Computed values

compound	case	functional	remark	result
H interstitial in amorphous InGaZnO4 (cooling rate 270 K/ps)	averaged across samples	HSE06 + transition-state theory with r2SCAN prefactors	a learned potential made the glass; the activation energy is too high, to judge by measurements	activation energy of the defect diffusion coefficient, charge +1, 100–400 °C 1.31 eV
H at an interstitial site in amorphous In-Zn oxide (In:Zn = 1:5 at. ratio)	realization no. 1 of the 150-atom cell	r2SCAN + transition-state theory	a learned potential made the glass; the activation energy is too high, to judge by measurements	activation energy of the defect diffusion coefficient, charge +1, 100–400 °C 1.17 eV; base-10 logarithm of the diffusivity prefactor D0 in cm²/s in the +1 charge state, 100–400 °C -1.0
an O vacancy in amorphous In-Ga-Zn oxide (In:Ga:Zn = 3:1:2)	168-atom sample no. 6	HISS + transition-state theory with r2SCAN prefactors	a learned potential made the glass; not checked against measurements; the highest saddle's energy is only estimated; corrected for the glass's own relaxation; a lower path may be missing	activation energy of the defect diffusion coefficient, charge +2, 100–400 °C 1.57 eV; base-10 logarithm of the diffusivity prefactor D0 in cm²/s in the +2 charge state, 100–400 °C -1.5
an O vacancy in amorphous In-Ga-Zn oxide (In:Ga:Zn = 3:1:1)	168-atom sample no. 4	r2SCAN + transition-state theory	a learned potential made the glass; not checked against measurements; the highest saddle's energy is only estimated	activation energy of the defect diffusion coefficient, charge +2, 100–400 °C 1.25 eV; base-10 logarithm of the diffusivity prefactor D0 in cm²/s in the +2 charge state, 100–400 °C -2.7
oxygen vacancy in 2:1:3 amorphous In-Ga-Zn oxide (In:Ga:Zn cation ratio)	realization no. 3 of the 162-atom cell	HISS + transition-state theory with r2SCAN prefactors	a learned potential made the glass; not checked against measurements; a lower path may be missing	activation energy of the defect diffusion coefficient, charge +2, 100–400 °C 1.49 eV; base-10 logarithm of the diffusivity prefactor D0 in cm²/s in the +2 charge state, 100–400 °C -1.5
O vacancy in amorphous In–Ga–O with a cation ratio In:Ga of 1:5	realization no. 3 of the 180-atom cell	HSE06 + transition-state theory with r2SCAN prefactors	a learned potential made the glass; not checked against measurements; corrected for the glass's own relaxation	activation energy of the defect diffusion coefficient, charge +2, 100–400 °C 1.79 eV; base-10 logarithm of the diffusivity prefactor D0 in cm²/s in the +2 charge state, 100–400 °C -1.6
an O vacancy in amorphous Ga2O3	180-atom sample no. 6	HISS + transition-state theory with r2SCAN prefactors	a learned potential made the glass; not checked against measurements; corrected for the glass's own relaxation	activation energy of the defect diffusion coefficient, charge +2, 100–400 °C 2.05 eV; base-10 logarithm of the diffusivity prefactor D0 in cm²/s in the +2 charge state, 100–400 °C -0.8
H_i defect in amorphous In-Ga-Zn oxide, cation ratio In:Ga:Zn = 1:1:2	realization no. 1 of the 162-atom cell	HSE06 + transition-state theory with r2SCAN prefactors	a learned potential made the glass; the activation energy is too high, to judge by measurements	activation energy of the defect diffusion coefficient, charge +1, 100–400 °C 1.20 eV; base-10 logarithm of the diffusivity prefactor D0 in cm²/s in the +1 charge state, 100–400 °C -1.6
H_i defect in amorphous In-Ga-Zn oxide, cation ratio In:Ga:Zn = 4:1:1	realization no. 1 of the 174-atom cell	HSE06 (relaxed in HSE06) + transition-state theory with r2SCAN prefactors	a learned potential made the glass; the activation energy is too high, to judge by measurements	activation energy of the defect diffusion coefficient, charge +1, 100–400 °C 1.55 eV; base-10 logarithm of the diffusivity prefactor D0 in cm²/s in the +1 charge state, 100–400 °C -1.0
oxygen vacancy in 1:3:2 amorphous In-Ga-Zn oxide (In:Ga:Zn cation ratio)	realization no. 4 of the 168-atom cell	HISS + transition-state theory with r2SCAN prefactors	a learned potential made the glass; not checked against measurements; corrected for the glass's own relaxation	activation energy of the defect diffusion coefficient, charge +2, 100–400 °C 1.93 eV; base-10 logarithm of the diffusivity prefactor D0 in cm²/s in the +2 charge state, 100–400 °C -0.6
O vacancy in amorphous Ga–Zn–O with a cation ratio Ga:Zn of 5:1	realization no. 8 of the 174-atom cell	HSE06 (relaxed in HSE06) + transition-state theory with r2SCAN prefactors	a learned potential made the glass; not checked against measurements	activation energy of the defect diffusion coefficient, charge +2, 100–400 °C 1.87 eV; base-10 logarithm of the diffusivity prefactor D0 in cm²/s in the +2 charge state, 100–400 °C -1.3
interstitial H in amorphous Ga-Zn oxide (Ga:Zn = 1:5)	150-atom sample no. 5	HISS + transition-state theory with r2SCAN prefactors	a learned potential made the glass; the activation energy is too high, to judge by measurements	activation energy of the defect diffusion coefficient, charge +1, 100–400 °C 1.38 eV; base-10 logarithm of the diffusivity prefactor D0 in cm²/s in the +1 charge state, 100–400 °C -0.1
oxygen vacancy in 1:3:6 amorphous In-Ga-Zn oxide (In:Ga:Zn cation ratio)	realization no. 5 of the 154-atom cell	HSE06 + transition-state theory with r2SCAN prefactors	a learned potential made the glass; not checked against measurements	activation energy of the defect diffusion coefficient, charge +2, 100–400 °C 1.61 eV; base-10 logarithm of the diffusivity prefactor D0 in cm²/s in the +2 charge state, 100–400 °C -1.1
H at an interstitial site in amorphous In-Ga oxide (In:Ga = 1:1 at. ratio)	realization no. 6 of the 180-atom cell	HISS + transition-state theory with r2SCAN prefactors	a learned potential made the glass; the activation energy is too high, to judge by measurements	activation energy of the defect diffusion coefficient, charge +1, 100–400 °C 1.50 eV; base-10 logarithm of the diffusivity prefactor D0 in cm²/s in the +1 charge state, 100–400 °C -1.4
a-In2O3:H_i	realization no. 1 of the 180-atom cell	HSE06 (relaxed in HSE06) + transition-state theory with r2SCAN prefactors	a learned potential made the glass; the activation energy is too high, to judge by measurements	activation energy of the defect diffusion coefficient, charge +1, 100–400 °C 1.06 eV; base-10 logarithm of the diffusivity prefactor D0 in cm²/s in the +1 charge state, 100–400 °C -2.2
an O vacancy in amorphous In-Ga oxide (In:Ga = 3:1)	180-atom sample no. 4	HSE06 + transition-state theory with r2SCAN prefactors	a learned potential made the glass; not checked against measurements; the highest saddle's energy is only estimated; corrected for the glass's own relaxation; a lower path may be missing	activation energy of the defect diffusion coefficient, charge +2, 100–400 °C 1.10 eV; base-10 logarithm of the diffusivity prefactor D0 in cm²/s in the +2 charge state, 100–400 °C -2.0
interstitial H in amorphous In-Ga oxide (In:Ga = 1:2)	180-atom sample no. 7	HISS + transition-state theory with r2SCAN prefactors	a learned potential made the glass; the activation energy is too high, to judge by measurements	activation energy of the defect diffusion coefficient, charge +1, 100–400 °C 1.38 eV; base-10 logarithm of the diffusivity prefactor D0 in cm²/s in the +1 charge state, 100–400 °C -1.8
an O vacancy in amorphous In-Ga-Zn oxide (In:Ga:Zn = 3:2:1)	174-atom sample no. 2	HSE06 + transition-state theory with r2SCAN prefactors	a learned potential made the glass; not checked against measurements; the highest saddle's energy is only estimated; corrected for the glass's own relaxation	activation energy of the defect diffusion coefficient, charge +2, 100–400 °C 1.40 eV; base-10 logarithm of the diffusivity prefactor D0 in cm²/s in the +2 charge state, 100–400 °C -0.9
O vacancy in amorphous Ga–Zn–O with a cation ratio Ga:Zn of 1:1	realization no. 4 of the 162-atom cell	HSE06 (relaxed in HSE06) + transition-state theory with r2SCAN prefactors	a learned potential made the glass; not checked against measurements; corrected for the glass's own relaxation	activation energy of the defect diffusion coefficient, charge +2, 100–400 °C 1.85 eV; base-10 logarithm of the diffusivity prefactor D0 in cm²/s in the +2 charge state, 100–400 °C -1.1
H_i defect in amorphous In-Ga-Zn oxide, cation ratio In:Ga:Zn = 4:2:3	realization no. 4 of the 168-atom cell	HSE06 (relaxed in HSE06) + transition-state theory with r2SCAN prefactors	a learned potential made the glass; the activation energy is too high, to judge by measurements	activation energy of the defect diffusion coefficient, charge +1, 100–400 °C 1.64 eV; base-10 logarithm of the diffusivity prefactor D0 in cm²/s in the +1 charge state, 100–400 °C -0.4
oxygen vacancy in 2:3:1 amorphous In-Ga-Zn oxide (In:Ga:Zn cation ratio)	realization no. 6 of the 174-atom cell	HSE06 + transition-state theory with r2SCAN prefactors	a learned potential made the glass; not checked against measurements; a lower path may be missing	activation energy of the defect diffusion coefficient, charge +2, 100–400 °C 1.74 eV; base-10 logarithm of the diffusivity prefactor D0 in cm²/s in the +2 charge state, 100–400 °C -1.4
interstitial H in amorphous Ga-Zn oxide (Ga:Zn = 2:1)	168-atom sample no. 2	HISS + transition-state theory with r2SCAN prefactors	a learned potential made the glass; the activation energy is too high, to judge by measurements	activation energy of the defect diffusion coefficient, charge +1, 100–400 °C 1.07 eV; base-10 logarithm of the diffusivity prefactor D0 in cm²/s in the +1 charge state, 100–400 °C -2.2
oxygen vacancy in 2:1:2 amorphous In-Ga-Zn oxide (In:Ga:Zn cation ratio)	averaged across samples	HSE06 (relaxed in HSE06) + transition-state theory with r2SCAN prefactors	a learned potential made the glass; not checked against measurements	activation energy of the defect diffusion coefficient, charge +2, 100–400 °C 1.39 eV
H at an interstitial site in amorphous In-Zn oxide (In:Zn = 1:2 at. ratio)	realization no. 7 of the 156-atom cell	HSE06 + transition-state theory with r2SCAN prefactors	a learned potential made the glass; the activation energy is too high, to judge by measurements; a lower path may be missing	activation energy of the defect diffusion coefficient, charge +1, 100–400 °C 1.23 eV; base-10 logarithm of the diffusivity prefactor D0 in cm²/s in the +1 charge state, 100–400 °C -0.8